At the rev-vdW-DF2 level, the reaction 2 NiCp2(g) + 13/4 [AlH(CH3)2]2(g) → Ni2Al3(s) + 7/2 Al(CH3)3(g) + 4 CpH(g) + 5/2 CH4(g) (remark: this method missed its lab check, putting depositions too far uphill) shows an electronic reaction energy of -4.53 eV, a reaction free energy with each gas at 1 bar (200 °C) of -7.35 eV, a reaction free energy with each gas at 1 bar (300 °C) of -7.98 eV and a reaction free energy with each gas at 1 bar (400 °C) of -8.59 eV.
At the rev-vdW-DF2 level, CH$_{3}$CH(CH$_{3}$)N(ads) → CH$_{3}$C(CH$_{3}$)N(ads) + H(ads) on Al/Cu-terminated η2-CuAl(001) in the b < c < a axis setting shows a C-H distance in the transition state (breaking bond) of 1.62 Å, a magnitude of the transition state's imaginary frequency (rigid slab) of 567 cm-1, a net Bader charge on the adsorbate in the transition state of -1.62 e and a zero-point correction to the forward barrier of -0.16 eV.
At the r2SCAN+rVV10 level, a (001)-oriented tetragonal PbZr$_{0.5}$Ti$_{0.5}$O$_{3}$ film (P4mm) sandwiched between shorted oxygen-terminated IrO$_{2}$(101) electrodes (11 cation planes thick, ending in PbO, ordered alloy, rutile IrO2 strained to fit the film, single domain, at the interface that the polarization points toward) (remark: not checked against measurements; the electrode is strained by up to 5.9%; an interface reacted) shows an areal density of contacts from the film's Pb to the electrode's Ir of 7.3 per nm², a shortest length of contacts from the film's Pb to the electrode's Ir of 2.74 Å and a mean length of contacts from the film's Pb to the electrode's Ir of 3.08 Å.
According to r2SCAN ΔSCF on r2SCAN+rVV10 geometries, an I atom (bonded to Hf, and to Ti of the surface; one of 3 alike) of intact adsorbed HfI4 on clean (101)-oriented anatase-type TiO$_{2}$ surface (at a coverage of 0.86/nm²) (remark: its lab check passed, but had no case like this) has a core-level I 3d5/2 binding energy (from the vacuum level of the adsorbate-free surface, calibrated to one measured line) of 624.39 eV.
According to PBE0-D3(BJ)//ωB97X-D3(BJ), the gas-phase reaction (CH3C5H4)Rh(C6H8) + CH$_{3}$CH$_{2}$OH → Rh(CH$_{3}$CH$_{2}$O)(C6H8) + CH3C5H5 (MeCpH: 1-methylcyclopentadiene, chd: 1,3-cyclohexadiene) (remark: the same calculation in ωB97M-V missed its lab check on transition metals' reaction enthalpies) has a reaction enthalpy at 298 K of 169.6 kJ/mol.
According to HSE06 on r2SCAN geometries, an In atom (bonded to 6 O; 3.83 Å from the defect) at an O vacancy (charge +2; the missing O was bonded to 2 In and 2 Zn; nearest metals Zn at 2.3 Å, In at 2.4 Å, In at 2.4 Å, Zn at 2.7 Å and In at 3.8 Å) in amorphous In-Zn-O with In:Zn = 5:1 (remark: such values missed their lab check, which had only other elements; a learned potential made the glass) has a quadrupole coupling C_Q of ¹¹⁵In of 194 MHz.
According to PBEsol ΔSCF on r2SCAN+rVV10 geometries, an O atom (bonded to C, and to Si and Ti of the surface) of intact adsorbed HCHO on clean (001) face of TiSi$_{2}$ in the C54 structure (at a coverage of 0.64/nm²) (remark: its lab check passed, but had no case like this; the thin slab distorts; the surface is metastable, as it has a lower form) has a core-level O 1s binding energy (from the Fermi level, calibrated to one measured line) of 532.08 eV.
At the r2SCAN on HSE06 geometries level, the Sr$_{\mathrm{Zr}}$-N$_{\mathrm{O}}$ associate in monoclinic zirconium dioxide (q = +2, S = 1/2, 3-fold coordinated O site with a mean Zr–O distance of 2.09 Å, approximate C1 symmetry) shows a net spin on all the N atoms of 0.63 electrons, a net spin on all the O atoms of 0.36 electrons, a net spin on all the Sr atoms of 0.00 electrons and a net spin on all the Zr atoms of 0.02 electrons.
According to LAK on r2SCAN geometries, a Ga atom (neighbours O at 1.80, 1.84 and 1.85 Å; H at 1.68 Å; nearest metal Zn at 2.93 Å; 1.68 Å from the defect) at an O vacancy holding one H (charge +1; as H on metal; the missing O was bonded to 1 Ga and 2 Zn; nearest metals Ga at 1.8 Å, Zn at 1.9 Å, Zn at 2.6 Å, Zn at 3.4 Å and Ga at 3.4 Å) in amorphous Ga-Zn-O with Ga:Zn = 1:2 (remark: such values missed their lab check; a learned potential made the glass) has a quadrupole coupling C_Q of ⁷¹Ga of -9.7 MHz and a field-gradient asymmetry η of 0.63.
According to HSE06 on r2SCAN geometries, an O atom (bonded to 1 Ga and 3 Zn; 3.03 Å from the defect) at interstitial H (charge +1; as a hydroxyl; nearest metals Zn at 2.4 Å, Zn at 2.4 Å, Zn at 2.5 Å, Zn at 2.5 Å and Zn at 2.7 Å) in amorphous Ga-Zn-O with Ga:Zn = 1:5 (remark: such values missed their lab check; a learned potential made the glass; the sign means little, as η is near 1) has a quadrupole coupling C_Q of ¹⁷O of 1.20 MHz.
According to r2SCAN on r2SCAN+rVV10 geometries, one Ne atom in amorphous GeSe2 (at one cell's lowest site, centred 3.33 Å from the nearest atom of the undisturbed glass, closest contact Ne to Se 3.34 Å) (remark: not checked against measurements; a learned potential made the glass) has a solution energy (from the free gas, negative if bound) of -0.04 eV.
According to r²SCAN, interstitial H in Cu2O (Pn-3m) (charge 0, D2d symmetry, local vibrational mode: the 2nd highest of 2 found about its light atoms, 2-fold degenerate) (remark: may lie within the host's longitudinal optical band) has a share of the mode's kinetic energy (on the defect's H) of 0.45, a share of the mode's kinetic energy (on a nearby O, the higher in share of 2 such) of 0.15 and a share of the mode's kinetic energy (on a nearby O, the lower in share of 2 such) of 0.12.